HSE06 on r²SCAN geometries predicts that an O atom (bonded to 3 In; 3.54 Å from the defect) at interstitial H (charge -1; as a hydroxyl; nearest metals Ga at 2.5 Å, Zn at 2.7 Å, In at 2.7 Å, Ga at 3.0 Å and In at 3.0 Å) in amorphous In-Ga-Zn oxide (In:Ga:Zn = 1:4:1) (remark: such values missed their lab check; a learned potential made the glass; it may ionize in a larger cell; metals trap two of the electrons, and in HSE06 such forms are almost never as stable as charge +1; includes a lasting rearrangement of the glass; the sign means little, as η is near 1) has a quadrupole coupling C_Q of ¹⁷O of 3.51 MHz.

r²SCAN+rVV10 predicts that the reaction Al-O + H2 → Al-H + H-O of one molecule with one Al-O bond in amorphous Al₂SiO₅ network (at one 1.76 Å bond picked as typical, with the attacked Al bonded to 4 O, and the leaving O to 3 Al at angles of 114° and 128° to the bond, at the transition state) (remark: a learned potential made the glass; the attacked bond doesn't fully break; a higher saddle may lie on the way) has a distance from the attacked Al to the leaving O of 1.99 Å, a distance from the attacked Al to the molecule's attacking H of 1.72 Å, a distance from the molecule's attacking H to the transferred H of 1.50 Å and a distance from the leaving O to the transferred H of 1.04 Å.

rev-vdW-DF2 predicts that ZrI₄* → ZrI₃* + I* over the clean Al-terminated D023-ZrAl₃(110) surface (remark: this method missed its lab check) has an activation barrier from the adsorbed reactant of 0.58 eV and an energy of the transition state relative to the gas-phase reactant of -2.19 eV.

LAK on r²SCAN geometries predicts that an O atom (bonded to 2 In and 1 Ga; to 1 In and 2 Ga without the defect; 2.95 Å from the defect) at an O vacancy (charge 0; the missing O was bonded to 1 In and 2 Ga; nearest metals Ga at 1.4 Å, In at 2.0 Å, Ga at 2.7 Å, Ga at 2.9 Å and Ga at 3.3 Å) in amorphous In-Ga oxide (In:Ga = 1:5) (remark: such values missed their lab check; a learned potential made the glass) has a quadrupole coupling C_Q of ¹⁷O of 3.50 MHz.

LAK on r²SCAN geometries predicts that a Ga atom (bonded to 5 O at 1.92 to 2.13 Å) in amorphous In-Ga-O with In:Ga = 2:1 (defect-free, quenched sample 7) (remark: such values missed their lab check; a learned potential made the glass) has a quadrupole coupling C_Q of ⁷¹Ga of 22.1 MHz.

HISS gives substitutional Ga on the Si site near the interface of Si₃N₄ on the polar faces of GaN (4.0 Å into the amorphous Si3N4 from interface 1, the Ga face, (0001), of GaN against Si3N4, at a site bonded to 4 N) (remark: one site in one model; its rebonding leaves an atom further out short of a bond; involves a charge at which the stack's own anions bond to each other; the same calculation in HSE06 missed its lab check) a transition level above valence band of GaN (+1/-1) of 1.36 eV.

B3LYP-D4/C-PCM predicts that the second TS of aqueous Sn–O bond scission by the HF/H₃O⁺ pair in Sn(OH)F₂-OSn(OH)₃ (a molecular model of SnO₂) (3 further explicit waters, etchant at 1 mol/L, its parts already together, a path on which the metal first binds the new group; at this point: Sn-O breaks) has a Sn-O distance (bond to the leaving group) of 2.754 Å and a magnitude of the imaginary frequency of 76 cm-1.

DFT-r2SCAN predicts that Al on Ga's site next to interstitial Be in wurtzite GaN in P63mc (charge +2, Cs symmetry, local vibrational mode: the 9th highest of 10 found about its light atoms, in a phonon gap) (remark: further local modes may be missing) has a share of the mode's kinetic energy (on the defect's Al) of 0.14, a share of the mode's kinetic energy (on a nearby Ga) of 0.07, a share of the mode's kinetic energy (on the defect's Be) of 0.05, a share of the mode's kinetic energy (on a Ga 2.57 Å from the defect's Be) of 0.04, a share of the mode's kinetic energy (on an N 1.67 Å from the defect's Be) of 0.04 and a share of the mode's kinetic energy (on a Ga 2.26 Å from the defect's Be, the higher in share of 2 such) of 0.04.

r²SCAN ΔSCF on r²SCAN+rVV10 geometries gives an O atom (bonded to C, and to Ta of the surface; O-C 1.28 Å, O-surface Ta 2.11 Å; one of 2 alike) of intact adsorbed W(CO)6 on distorted, bare (100) slab of cubic TaN (coverage 0.65 per nm²) (remark: its lab check passed, but had no case like this; the thin slab distorts; the surface is metastable, as it has a lower form; a lower magnetic state wasn't used; the slab is probably too thin, so it may be 0.4 eV off) a core-level O 1s binding energy (from the Fermi level, calibrated to one measured line) of 531.71 eV.

ωB97M-V/SMD//B3LYP-D4 predicts that Si–O bond scission in aqueous SiF₃-OSiF₃, a molecular model of SiO₂, by H2O with the aid of H₃PO₄ (3 further explicit waters, etchant at 1 mol/L, associative path) (remark: this method missed its lab check) has an electronic energy of the reactant complex relative to the separated reactants of -33.7 kJ/mol, an electronic energy of the first transition state relative to the separated reactants (Si-O forms) of -30.3 kJ/mol, an electronic energy of the first intermediate relative to the separated reactants (adduct) of -60.4 kJ/mol, an electronic energy of the second transition state relative to the separated reactants (2 H transfers) of -50.7 kJ/mol, an electronic energy of the second intermediate relative to the separated reactants (adduct) of -67.5 kJ/mol and an electronic energy of the third transition state relative to the separated reactants (Si-O breaks and H transfer) of -31.8 kJ/mol.

HISS gives the V_O + 2H defect close to the a-Al₂O₃/1L-MoS₂ interface (1.5 Å into the amorphous Al2O3 from interface 1) (remark: one site in one model; includes a wider rearrangement of the stack; a lower structure may be missing; not checked against measurements) a binding energy (positive if bound) relative to 2 free H atoms (charge +2 before and after) of 4.40 eV and a binding energy (positive if bound) relative to 2 free H atoms (Fermi level at the CBM of monolayer MoS2) of 4.40 eV.

LAK on r²SCAN geometries gives an O atom (bonded to 3 Ga; 3.50 Å from the defect) at an O vacancy (charge +2; the missing O was bonded to 3 Ga; nearest metals Ga at 2.2 Å, Ga at 2.5 Å, Ga at 2.6 Å, Ga at 3.1 Å and Zn at 3.1 Å) in amorphous Ga-Zn oxide (Ga:Zn = 5:1) (remark: such values missed their lab check; a learned potential made the glass) a quadrupole coupling C_Q of ¹⁷O of 4.60 MHz.

DFT-r2SCAN gives GB diffusion of Ga in the Σ5 (210)[001] symmetric tilt GB of fcc Rh (remark: this method missed its lab check) an energy of the substitutional Ga above the most stable state of Ga there of 0.00 eV, an energy of the pair of substitutional Ga and a vacancy on Rh sites above the most stable state of Ga there of 1.16 eV and an energy of the Ga interstitial or interstitialcy above the most stable state of Ga there of 0.62 eV.

harmonic transition-state theory on RPBE//rev-vdW-DF2 gives the reaction Hf(CH₃O)* + H* → Hf* + CH₃OH* on Hf/N-terminated HfN(100) (remark: the saddle is only one stage's, and another may be higher; DFT didn't follow the whole path) a log10 of the forward rate constant in s⁻¹ (200 °C, per site at unit coverages) of -16.3, a log10 of the forward rate constant in s⁻¹ (300 °C, per site at unit coverages) of -11.2, a log10 of the forward rate constant in s⁻¹ (400 °C, per site at unit coverages) of -7.7 and a log10 of the backward rate constant in s⁻¹ (300 °C, per site at unit coverages) of 9.0.

DD-PBE0 on HSE06 geometries predicts that the Sc_Hf–Nb_Hf complex in m-hafnia (charge -1, spin 1/2, about C1 symmetry, nucleus: Nb with 7 O at 1.96 to 2.28 Å, part of the defect and with the most spin) (remark: transition-metal guests' couplings missed their lab check; much of the isotropic part may be the PAW potential's error; the PAW potential put a test molecule's isotropic part far off; the orbital term is left out, and may be large) has an isotropic ⁹³Nb hyperfine coupling a of -239 MHz.

r²SCAN+rVV10 gives a 6-atom cluster of rhenium on an α-cristobalite SiO₂(101) slab terminated with 4.9 single silanols nm⁻² (lowest heaped or upright form) (remark: may include a change of the surface itself) a shortest Re-Re distance within the cluster of 2.40 Å, a shortest distance to a surface O atom of 2.20 Å, a net Bader charge on the cluster of 0.03 e, a net Hirshfeld spin moment on the cluster of 2.0 μB and an adhesion energy against the free cluster frozen in this shape (positive if bound) of 3.49 eV.